First-principles data

Within DFT (r2SCAN), In2SnMoO8 in Cmmm is found to have an electron effective mass of 0.63 electron masses.
monoclinic MgTl2SiTeSe3 in Cm was studied in HSEsol, where its electron effective mass equals 0.31 electron masses.
Ag3ICl2Br6 in C2/m was studied in DFT (r2SCAN), where its electron effective mass equals 0.26 electron masses.
Within DFT (LDA), tetragonal NaAg2AsO4 in I-42m is found to have an electron effective mass of 0.26 electron masses.
Within DFT-PBEsol, Ag3ScAl2O6 in C2/m is found to have an electron effective mass of 0.51 electron masses.
Within DFT-PBEsol, YLF (LiYF4) is found to have an electron effective mass of 0.61 electron masses.
Within hybrid DFT (HSE06), tetragonal ZnAlGaSiAs4 in I-4 (remark: doubtful: two programs disagree under PBEsol) is found to have an electron effective mass of 0.33 electron masses.
Within DFT (LDA), tetragonal CsMgTlF4 in I4mm is found to have an electron effective mass of 0.62 electron masses.
monoclinic K2Cd2STe2 in C2/m was studied in DFT-PBEsol, where its electron effective mass equals 0.18 electron masses.
orthorhombic Cd6Se4TeS in C222 was studied in DFT-PBEsol (remark: doubtful: it relaxed to a cell whose proportions differ from the given one's by over 8%), where its electron effective mass equals 0.05 electron masses.
Within DFT (r2SCAN), tetragonal LaYNb2O8 in I-4 (remark: doubtful) is found to have an electron effective mass of 3.33 electron masses.
YTaN2O in Pmc21 was studied in LAK (remark: doubtful), where its electron effective mass equals 1.08 electron masses.
Within rev-vdW-DF2, Cu2Sb2SeSTe2 in P2/m (remark: doubtful: the gap is so narrow that the bands may be inverted) is found to have an electron effective mass of 0.08 electron masses.
Within PBEsol+D3(BJ), tetragonal BeZnSn2As4 in I-4 is found to have an electron effective mass of 0.03 electron masses.
monoclinic YSc2InN4 in P2/m was studied in DFT (r2SCAN), where its electron effective mass equals 0.33 electron masses.
A 2D sheet of rhombohedral SiSb2Te4 in R-3m (1 ML) was studied in r²SCAN+rVV10, where its electron effective mass equals 0.11 electron masses.